Computed values

With r²SCAN, we obtain for Rh2IrPt6 in P-1 a calculated SOC-corrected band gap of 0.00 eV.
Calculations on trigonal BaPd2Sb2Zr in #164 with HSE yield a calculated SOC-corrected band gap of 0.00 eV.
Calculations on Bi3Ni18AsS16 in I4/mmm with HSE yield a calculated SOC-corrected band gap of 0.00 eV.
With HSE, we obtain for Cs2TlCu2Br7 in I4/mmm a calculated SOC-corrected band gap of 0.00 eV.